## Sr2Au3Bi (Fmmm)
r2SCAN results
average volume per atom: 27.8 Å3/atom

## orthorhombic magnesium hafnium nitride MgHf₃N₄ (No. 65), (100) face
r2SCAN results
remark: on the MgHfN2 side of (100), O next to Hf, H to N
adsorption energy ΔE_ads of H₂O dissociated into neighboring fragments, calculated with r2SCAN: -1.32 eV

## trigonal sodium barium tantalum oxide NaBa₇Ta₁₆O₄₈ (No. 162)
r2SCANh results
calculated energy band gap: 0.00 eV

## Co2CrAl (Fm-3m), (210) surface
r2SCAN results
γ_surf: 2.68 J/m^2

## tetragonal indium molybdenum oxide In₂MoO₆ (No. 136), (110) face
r2SCAN+rVV10 results
ionization potential (IP): 7.29 eV

## Gd3Al5O12 (Ia-3d), (100) surface
r2SCAN results
γ_surf: 1.73 J/m^2

## Bi31CrO32Se16 (Cmm2), (111) surface
r2SCAN results
γ_surf: 0.51 J/m^2

## CrB-type NbB, dilute limit of Ru doping
r2SCAN results
enthalpy of solution of Ru: 0.76 eV
solution energy of Ru at the solubility limit: 1.01 eV
relaxation volume of the Ru solute: -3.8 Å3
binding energy of the ruthenium–vacancy complex: 0.96 eV

## Ac3Pt4Ga4 (Immm)
r2SCAN results
net magnetic moment μ: 0.00 μB per atom

## tetragonal iron gallium boride Fe₆Ga₂B (No. 123)
r2SCAN results
D_calc: 7.63 g/cm³
E_compound − E_competing phases: 146 meV per atom
energy of cohesion: 4.45 eV per atom
density of states at the Fermi energy: 0.61 per eV per atom

## monoclinic gadolinium telluride Gd₅Te₇ (No. 12)
r2SCAN results
D_calc: 7.01 g/cm³
E_compound − E_competing phases: 19 meV per atom
energy of cohesion: 4.63 eV per atom
density of states at the Fermi energy: 0.20 per eV per atom

## tetragonal Ag₂CdSiS₄ (No. 121), Ni substituting for Ag
the study of a defect (r2SCAN, along one configuration coordinate) results
FWHM of the defect emission band at 300 K: 0.29 eV
defect electron-phonon coupling strength (Huang-Rhys S): 7.5